At the PBEsol level, Ag4F3H [Pm-3m, cubic] shows a volume of 13.8 Å3/atom.

According to SevenNet-l3i5 (machine-learned potential), NbPt2Rh2VZn2 [C222, orthorhombic] has a volume of 14.9 Å3/atom.

At the r²SCAN level, CdMgSe7Zn5 [R3m, rhombohedral] shows a volume of 24.0 Å3/atom.

According to PBEsol+D3(BJ), AlAu2MgZn [P3m1, trigonal] has a volume of 17.2 Å3/atom.

According to PET-MAD-S 1.6 (machine-learned potential), Ca2HfZrSbP3 [Pm] (-1% biaxial strain in the (001) plane) has a volume of 22.5 Å3/atom.

According to LDA, ClITe [P1, triclinic] has a volume of 32.6 Å3/atom.

According to HSE06, Mo7Ti [P4/mmm, tetragonal] has a volume of 15.4 Å3/atom.

According to r²SCAN, Sc3Mo [Immm] has a volume of 20.8 Å3/atom.